Calculated properties

With PET-OMAD-S (machine-learned potential), we obtain for orthorhombic HfWO₅ (hafnium tungsten oxide) in No. 31 (-1.5% uniaxial strain parallel to [001]) a volume per atom of 14.0 Å3/atom.
Calculations on Ga5Al3N8 in Cm (+2.4% biaxial strain in the (001) plane) with RPBE yield an electron effective mass of 0.21 m_0.
With r²SCAN, we obtain for Heusler HfRu₂Sn a mean density of states in a window of roughly ±0.2 eV centred on E_F of 0.098 states/eV per atom, a shear modulus (VRH average) of 122.8 GPa, a VRH-averaged elastic modulus E of 310.9 GPa, a single-crystal elastic constant C11 of 389.5 GPa, a single-crystal elastic constant C12 of 136.7 GPa and a single-crystal elastic constant C44 of 120.5 GPa.
Calculations on WMoSe2Te2 in P-6m2 (+2.4% biaxial strain in the (0001) plane) with MACE-MPA-0+D3(BJ) (machine-learned potential) yield a volume per atom of 23.2 Å3/atom.